{"compound": "PbC4O4", "space_group": "I41/amd", "method": "r²SCAN", "mean Pb Bader volume [Å³]": 22.4, "mean C Bader volume [Å³]": 9.8, "mean O Bader volume [Å³]": 17.9}
{"compound": "Hf₃TaAl₈", "space_group": "R3m, no. 160", "method": "r²SCAN", "mean Hf Bader volume [Å³]": 17.0, "mean Ta Bader volume [Å³]": 21.3, "mean Al Bader volume [Å³]": 16.0}
{"compound": "copper germanium selenide", "space_group": "P31m, no. 157", "method": "r²SCAN", "mean Cu Bader volume [Å³]": 14.9, "mean Ge Bader volume [Å³]": 18.2, "mean Se Bader volume [Å³]": 27.6}
{"compound": "Mo₂Co₃Ir₃", "space_group": "Pm, no. 6", "method": "r²SCAN", "mean Mo Bader volume [Å³]": 12.2, "mean Co Bader volume [Å³]": 10.5, "mean Ir Bader volume [Å³]": 16.5}
{"compound": "SrNiGa₃", "space_group": "Cmcm, no. 63", "method": "r²SCAN", "mean Sr Bader volume [Å³]": 18.0, "mean Ni Bader volume [Å³]": 17.5, "mean Ga Bader volume [Å³]": 19.7}
{"compound": "YScNi₂Al", "space_group": "Imm2, no. 44", "method": "r²SCAN", "mean Y Bader volume [Å³]": 15.5, "mean Sc Bader volume [Å³]": 12.2, "mean Ni Bader volume [Å³]": 21.8, "mean Al Bader volume [Å³]": 15.6}
{"compound": "C18H20N2O4S2", "space_group": "P-1", "method": "r2SCAN+rVV10", "mean C Bader volume [Å³]": 10.1, "mean H Bader volume [Å³]": 6.4, "mean O Bader volume [Å³]": 17.8, "mean N Bader volume [Å³]": 15.7, "mean S Bader volume [Å³]": 6.8}
{"compound": "PdSe2S4Cl2", "space_group": "P-1", "method": "r2SCAN+rVV10", "mean Pd Bader volume [Å³]": 19.2, "mean Se Bader volume [Å³]": 21.7, "mean S Bader volume [Å³]": 24.6, "mean Cl Bader volume [Å³]": 28.1}